Compound  Symmetry  Theory  Result
C14H15ClN2O2S  P-1  r²SCAN+rVV10  per-atom electron population of the occupied C(2p) states 2.7; normalized first moment of the occupied C 2p projected density of states about the VBM -5.20 eV; per-atom electron population of the occupied H(1s) states 0.7; normalized first moment of the occupied H 1s projected density of states about the VBM -5.76 eV; per-atom electron population of the occupied O(2p) states 4.5; normalized first moment of the occupied O 2p projected density of states about the VBM -4.21 eV
Ca3Ti2O7  Cmc21  DFT-r2SCAN  per-atom electron population of the occupied Ti(3d) states 2.0; normalized first moment of the occupied Ti 3d projected density of states about the VBM -2.95 eV; per-atom electron population of the occupied O(2p) states 5.1; normalized first moment of the occupied O 2p projected density of states about the VBM -1.82 eV
V2WAl  P4/mmm  DFT-r2SCAN  per-atom electron population of the occupied V(3d) states 3.9; V 3d-band center vs. EF (occupied states) -1.88 eV; per-atom electron population of the occupied W(5d) states 5.1; W 5d-band center vs. EF (occupied states) -2.43 eV; per-atom electron population of the occupied Al(3p) states 2.5; Al 3p-band center vs. EF (occupied states) -3.08 eV
Sn2BiSb  R-3m  r²SCAN+rVV10  per-atom electron population of the occupied Sn(5s) states 1.6; Sn 5s-band center vs. EF (occupied states) -6.85 eV; per-atom electron population of the occupied Sn(5p) states 2.3; Sn 5p-band center vs. EF (occupied states) -3.25 eV; per-atom electron population of the occupied Bi(6s) states 1.8; Bi 6s-band center vs. EF (occupied states) -10.84 eV
NaAg(NO2)2  Fdd2  DFT-r2SCAN  per-atom electron population of the occupied Ag(4d) states 9.9; normalized first moment of the occupied Ag 4d projected density of states about the VBM -1.93 eV; per-atom electron population of the occupied N(2p) states 2.6; normalized first moment of the occupied N 2p projected density of states about the VBM -6.71 eV; per-atom electron population of the occupied O(2p) states 4.5; normalized first moment of the occupied O 2p projected density of states about the VBM -4.34 eV
KGaOS  Pmc21  DFT-r2SCAN  per-atom electron population of the occupied K(3p) states 6.0; normalized first moment of the occupied K 3p projected density of states about the VBM -12.37 eV; per-atom electron population of the occupied Ga(4s) states 0.7; normalized first moment of the occupied Ga 4s projected density of states about the VBM -6.16 eV; per-atom electron population of the occupied Ga(4p) states 1.1; normalized first moment of the occupied Ga 4p projected density of states about the VBM -3.86 eV
C13H13NOSe  P-1  r²SCAN+rVV10  per-atom electron population of the occupied C(2p) states 2.8; normalized first moment of the occupied C 2p projected density of states about the VBM -5.48 eV; per-atom electron population of the occupied H(1s) states 0.6; normalized first moment of the occupied H 1s projected density of states about the VBM -6.20 eV; per-atom electron population of the occupied O(2p) states 4.6; normalized first moment of the occupied O 2p projected density of states about the VBM -5.66 eV
NpZrO3  Pmc21  r²SCAN+U  per-atom electron population of the occupied Np(6d) states 1.3; Np 6d-band center vs. EF (occupied states) -6.05 eV; per-atom electron population of the occupied Np(5f) states 4.2; Np 5f-band center vs. EF (occupied states) -1.83 eV; per-atom electron population of the occupied Zr(4d) states 2.0; Zr 4d-band center vs. EF (occupied states) -5.31 eV
Er3CrS6  Pnnm  DFT-r2SCAN  per-atom electron population of the occupied Er(5d) states 1.9; per-atom electron population of the occupied Cr(3d) states 4.7; normalized first moment of the occupied Cr 3d projected density of states about the VBM -2.16 eV; per-atom electron population of the occupied S(3p) states 4.7; normalized first moment of the occupied S 3p projected density of states about the VBM -2.77 eV
Bi6CdO4(PO4)4  P-1  DFT-r2SCAN  per-atom electron population of the occupied Bi(6s) states 1.8; normalized first moment of the occupied Bi 6s projected density of states about the VBM -7.84 eV; per-atom electron population of the occupied Bi(6p) states 1.3; normalized first moment of the occupied Bi 6p projected density of states about the VBM -3.68 eV; per-atom electron population of the occupied Cd(4d) states 10; normalized first moment of the occupied Cd 4d projected density of states about the VBM -6.51 eV
C4H14N2O10Te2V2  P2_1/c  r²SCAN+U+rVV10  per-atom electron population of the occupied C(2p) states 3.0; normalized first moment of the occupied C 2p projected density of states about the VBM -4.34 eV; per-atom electron population of the occupied O(2p) states 4.9; normalized first moment of the occupied O 2p projected density of states about the VBM -2.25 eV; per-atom electron population of the occupied Te(5s) states 1.4; normalized first moment of the occupied Te 5s projected density of states about the VBM -7.86 eV
GdPt3  Pm-3m  DFT-r2SCAN  per-atom electron population of the occupied Gd(5d) states 2.3; Gd 5d-band center vs. EF (occupied states) -3.41 eV; per-atom electron population of the occupied Gd(4f) states 7.1; Gd 4f-band center vs. EF (occupied states) -4.05 eV; per-atom electron population of the occupied Pt(5d) states 9.0; Pt 5d-band center vs. EF (occupied states) -2.94 eV
Ba2Pd2Ge  Fdd2  DFT-r2SCAN  per-atom electron population of the occupied Ge(4p) states 3.6; Ge 4p-band center vs. EF (occupied states) -2.40 eV
La2Sc2Sb2P  I4/mmm  r²SCAN+rVV10  per-atom electron population of the occupied Sb(5s) states 1.6; Sb 5s-band center vs. EF (occupied states) -9.64 eV; per-atom electron population of the occupied Sb(5p) states 3.9; Sb 5p-band center vs. EF (occupied states) -2.85 eV; per-atom electron population of the occupied P(3p) states 3.8; P 3p-band center vs. EF (occupied states) -3.81 eV
Ag5BiS6  C2/m  DFT-r2SCAN  per-atom electron population of the occupied Ag(4d) states 9.6; Ag 4d-band center vs. EF (occupied states) -4.07 eV; per-atom electron population of the occupied Bi(6s) states 1.9; Bi 6s-band center vs. EF (occupied states) -10.53 eV; per-atom electron population of the occupied Bi(6p) states 2.2; per-atom electron population of the occupied S(3p) states 4.7
Sc3PdGa3  C2/m  DFT-r2SCAN  per-atom electron population of the occupied Sc(3d) states 1.7; Sc 3d-band center vs. EF (occupied states) -1.58 eV; per-atom electron population of the occupied Pd(4d) states 9.2; Pd 4d-band center vs. EF (occupied states) -3.64 eV; per-atom electron population of the occupied Ga(4s) states 1.2; Ga 4s-band center vs. EF (occupied states) -6.49 eV
ZrVAs  P2_1/m  DFT-r2SCAN  per-atom electron population of the occupied Zr(4d) states 3.3; Zr 4d-band center vs. EF (occupied states) -2.56 eV; per-atom electron population of the occupied V(3d) states 4.0; V 3d-band center vs. EF (occupied states) -1.80 eV; per-atom electron population of the occupied As(4s) states 1.5; As 4s-band center vs. EF (occupied states) -12.39 eV
VCo2Zn  P4/mmm  DFT-r2SCAN  per-atom electron population of the occupied V(3d) states 4.0; V 3d-band center vs. EF (occupied states) -2.49 eV; per-atom electron population of the occupied Co(3d) states 7.9; Co 3d-band center vs. EF (occupied states) -2.35 eV; per-atom electron population of the occupied Zn(3d) states 10; Zn 3d-band center vs. EF (occupied states) -7.28 eV
Ge(SO4)2  C2/c  r²SCAN+rVV10  per-atom electron population of the occupied Ge(4s) states 0.7; normalized first moment of the occupied Ge 4s projected density of states about the VBM -9.16 eV; per-atom electron population of the occupied Ge(4p) states 1.0; normalized first moment of the occupied Ge 4p projected density of states about the VBM -6.22 eV; per-atom electron population of the occupied S(3p) states 1.3; normalized first moment of the occupied S 3p projected density of states about the VBM -5.93 eV
Ba3NpO6  C2/m  r²SCAN+U  per-atom electron population of the occupied O(2p) states 4.9; normalized first moment of the occupied O 2p projected density of states about the VBM -1.67 eV
NiPdSe2  P-1  DFT-r2SCAN  per-atom electron population of the occupied Ni(3d) states 8.6; Ni 3d-band center vs. EF (occupied states) -2.40 eV; per-atom electron population of the occupied Pd(4d) states 9.0; Pd 4d-band center vs. EF (occupied states) -2.83 eV; per-atom electron population of the occupied Se(4p) states 4.4; Se 4p-band center vs. EF (occupied states) -3.60 eV
La8Zn2Si  C2/m  DFT-r2SCAN  per-atom electron population of the occupied Si(3p) states 2.8; Si 3p-band center vs. EF (occupied states) -2.10 eV
Zr3NiPt2ZnAl2  Amm2  DFT-r2SCAN  per-atom electron population of the occupied Zn(3d) states 9.9; Zn 3d-band center vs. EF (occupied states) -7.21 eV; per-atom electron population of the occupied Al(3p) states 2.5; Al 3p-band center vs. EF (occupied states) -3.09 eV
C12H11IN2O  P-1  r²SCAN+rVV10  per-atom electron population of the occupied N(2p) states 3.6; normalized first moment of the occupied N 2p projected density of states about the VBM -4.80 eV; per-atom electron population of the occupied I(5p) states 5.0; normalized first moment of the occupied I 5p projected density of states about the VBM -1.57 eV
PdVO4  I4_1md  DFT-r2SCAN  per-atom electron population of the occupied Pd(4d) states 7.9; Pd 4d-band center vs. EF (occupied states) -4.73 eV; per-atom electron population of the occupied V(3d) states 2.9; V 3d-band center vs. EF (occupied states) -3.90 eV; per-atom electron population of the occupied O(2p) states 4.8; O 2p-band center vs. EF (occupied states) -4.40 eV
SrTh2Se5  P2_1/c  r²SCAN+rVV10  per-atom electron population of the occupied Th(6d) states 2.3; per-atom electron population of the occupied Th(5f) states 0.6; normalized first moment of the occupied Th 5f projected density of states about the VBM -1.51 eV; per-atom electron population of the occupied Se(4p) states 4.6; normalized first moment of the occupied Se 4p projected density of states about the VBM -2.11 eV
Ba2LaNpS6  P2_1/c  r²SCAN+rVV10  per-atom electron population of the occupied Np(5f) states 3.9; normalized first moment of the occupied Np 5f projected density of states about the VBM -1.11 eV; per-atom electron population of the occupied S(3p) states 4.8; normalized first moment of the occupied S 3p projected density of states about the VBM -1.82 eV
RbSmHgTe3  Cmcm  r²SCAN+rVV10  per-atom electron population of the occupied Rb(4p) states 6.0; normalized first moment of the occupied Rb 4p projected density of states about the VBM -11.30 eV; per-atom electron population of the occupied Sm(5d) states 1.9; per-atom electron population of the occupied Hg(5d) states 9.9; normalized first moment of the occupied Hg 5d projected density of states about the VBM -7.12 eV; per-atom electron population of the occupied Te(5s) states 1.8
TlHg2Cl4  P1  r²SCAN+rVV10  per-atom electron population of the occupied Tl(6s) states 1.9; normalized first moment of the occupied Tl 6s projected density of states about the VBM -3.28 eV; per-atom electron population of the occupied Tl(6p) states 0.8; per-atom electron population of the occupied Hg(5d) states 9.9; normalized first moment of the occupied Hg 5d projected density of states about the VBM -5.70 eV; per-atom electron population of the occupied Cl(3p) states 5.6
Tb3CuGeSe7  P6_3  DFT-r2SCAN  per-atom electron population of the occupied Tb(5d) states 1.8; per-atom electron population of the occupied Cu(3d) states 9.7; normalized first moment of the occupied Cu 3d projected density of states about the VBM -1.79 eV; per-atom electron population of the occupied Ge(4s) states 1.3; normalized first moment of the occupied Ge 4s projected density of states about the VBM -9.74 eV; per-atom electron population of the occupied Ge(4p) states 2.2
La3RhAl3Ge2  P-62m  DFT-r2SCAN  per-atom electron population of the occupied Al(3p) states 2.0; Al 3p-band center vs. EF (occupied states) -2.93 eV; per-atom electron population of the occupied Ge(4s) states 1.3; Ge 4s-band center vs. EF (occupied states) -8.44 eV; per-atom electron population of the occupied Ge(4p) states 2.8; Ge 4p-band center vs. EF (occupied states) -2.28 eV
Ba4Mn3ThO12  R-3m  r²SCAN+U  per-atom electron population of the occupied Ba(5p) states 5.9; normalized first moment of the occupied Ba 5p projected density of states about the VBM -10.80 eV; per-atom electron population of the occupied Mn(3d) states 4.8; normalized first moment of the occupied Mn 3d projected density of states about the VBM -3.46 eV; per-atom electron population of the occupied Th(6d) states 1.6; normalized first moment of the occupied Th 6d projected density of states about the VBM -2.73 eV